Simulation summary

1. amorphous Si3N4 (NH2: 4.3 nm⁻², NH: 4.3 nm⁻²), surface N atom (bonded to 3 Si; 3.7 Å below the adsorbate-free surface's top heavy atom) beside intact adsorbed Hf(NMe2)4, surface coverage 0.86 nm⁻²: r2SCAN+rVV10 (remark: one small patch, and a learned potential made the glass; the surface is metastable, as it has a lower form; a bond of the surface opens) smallest bonded N–Si distance 1.73 Å, d_max(N–Si) 1.81 Å